First-principles data

Calculations on AuI3Na [#12] with DFT (r2SCAN) (remark: doubtful) yield an orientationally averaged effective hole mass (harmonic average) of 0.412 m0.
With hybrid DFT (HSE06), we obtain for Nb substituting for Ta in TaCu2 [P6/mmm] (1 in 12) an electronic DOS in a window of about ±0.4 eV centered on the Fermi energy of 0.245 states/eV per atom.
With DFT-PBEsol, we obtain for the (100) surface of HgZn4STe4 [Imm2] (6.4 Å film) an electron affinity of 3.76 eV.
Calculations on Ni substituting for Cu in Rh4CuAl3 [Pmmm] (1 in 4) with r2SCAN+rVV10 yield a substitutional energy of 0.26 eV.
Calculations on a slab cut parallel to the (100) plane of CoIr4Ru4 (ca. 8 Å thick, in the ordered crystal's own setting) with hybrid DFT (HSE06) yield a theoretical Eg of 0.00 eV.
With DFT-PBEsol, we obtain for Ge2NiSr [#63] an enthalpy of formation of -0.57 eV atom⁻¹.
With PET-OMat-S (machine-learned potential), we obtain for Ba5P4(001) [#64] (thickness t = 8.3 Å) a surface energy of 0.33 J m-2.
With DFT (r2SCAN), we obtain for Nb2Pt5Rh5 [#12] a min. internuclear distance of 2.669 angstrom.
With PET-OMat-S (machine-learned potential), we obtain for CoPt2Si3 [#11] an enthalpy of formation of -0.54 eV atom⁻¹.
With DFT-PBEsol, we obtain for OPdSc3 [#140] a lowest optical phonon frequency at Γ (imaginary shown as negative) of -50.50 cm⁻¹.
With hybrid DFT (HSE06), we obtain for AgAs2CuGa4Te4 [#21] (remark: doubtful: it includes the strain energy of another functional's geometry) an alloy formation enthalpy from the I-4m2 parent compounds CuGa2AsTe2 and AgGa2AsTe2 of 6.455 meV per atom.
Calculations on the (100) surface of SrCaAg [I4mm] (9.5 Å film) with DFT-PBEsol yield a surface energy of 0.67 J m-2.
With HISS, we obtain for Fe8Sn(001) [#139] (thickness t = 7.1 Å) a theoretical Eg of 0.00 eV.
With hybrid DFT (HSE06), we obtain for Y substituting for Sc (15-fold site) in Sc5Si3 [P63/mcm] (1 in 30) a substitutional energy of 0.17 eV.
With optB88-vdW, we obtain for CMo2N2Ta(11-20) [#187] (thickness t = 4.3 Å) (remark: doubtful: it includes the strain energy of another functional's geometry) a surface energy of 3.19 J m-2.
Calculations on TlIn2WO3F3 [R3] with DFT-PBEsol yield a photon energy at which the absorption coefficient reaches 10 μm⁻¹ of 2.482 eV, a reflectance (589 nm) of 24.44 %, a real refractive index (589 nm) of 2.956, a k (589 nm) of 0.001, a real refractive index (193 nm) of 1.972 and a k (193 nm) of 1.232.